Computed values

revTPSS gives cubic Hg3Sc2Sb4 (P-43m, No. 215) a theoretical minimum direct band gap of 0.610 eV. DFT-PBEsol predicts that rhombohedral ordered Hg0.4Mg0.6S0.2Se0.8 (R3m, No. 160) (remark: doubtful: the gap is so narrow that the bands may be crossed or inverted) has a theoretical minimum direct band gap of 0.143 eV. TASK gives orthorhombic GaSrBO4 (Pnma, No. 62) a theoretical minimum direct band gap of 6.019 eV. HSE06+D3(BJ) gives orthorhombic C6H10N2O4 (Ibam, No. 72) a theoretical minimum direct band gap of 2.509 eV. Experimentally, WO3 (P21/c) at ambient pressure has a smallest direct gap of 3.5 eV (direct optical gap, photoelectrochemical). DFT-HSE06 predicts that WO3 (Pm-3m) (at 20 GPa) has a theoretical minimum direct band gap of 2.981 eV. DFT-r2SCAN predicts that orthorhombic ZrAl2O5 (Cmcm, No. 63) has a theoretical minimum direct band gap of 5.492 eV. HSE06+D3 gives orthorhombic C4H5NO3 (P2_12_12_1, No. 19) (pressurized to 2 GPa) a theoretical minimum direct band gap of 5.753 eV. M11 predicts that Ba2HfSTe2Se (Immm) (+1.6% biaxial strain in the (010) plane) has a theoretical minimum direct band gap of 5.440 eV. DFT-HSE06 predicts that rhombohedral ordered Mg0.2Zn0.8Se0.8Te0.2 (R3m, No. 160) (using the CdZn4Se4Te cell parameters) has a theoretical minimum direct band gap of 1.308 eV. In experiments on Bi2SeTe2 (R-3m), the band gap is 0.3 eV (n-type). rev-vdW-DF2 predicts that Bi2SeTe2 (R3m) has a theoretical minimum direct band gap of 0.260 eV. mTASK predicts that orthorhombic ordered In0.6Al0.4As0.2Sb0.8 (Imm2, No. 44) has a theoretical minimum direct band gap of 1.077 eV. HSE06+D3(BJ) gives monoclinic S (P2_1/c, No. 14) (under biaxial strain of -1% in the (010) plane) a theoretical minimum direct band gap of 3.376 eV. evGW0@r²SCAN gives orthorhombic ordered Ga0.5Al0.5P0.5As0.5 (Pmm2, No. 25) a theoretical minimum direct band gap of 2.349 eV. HSE06+D3(BJ) predicts that tetragonal La2Na2SbCl5 (I4/mmm, No. 139) (pressurized to 1 GPa) has a theoretical minimum direct band gap of 0.318 eV. DFT-HSE06 predicts that orthorhombic Mg2KF5 (Immm, No. 71) has a theoretical minimum direct band gap of 8.857 eV. DFT-HSE06 predicts that orthorhombic perovskite NbKO3 (remark: doubtful: a reported test of magnetic order or of stability may not show what is said of it) has a theoretical minimum direct band gap of 4.550 eV.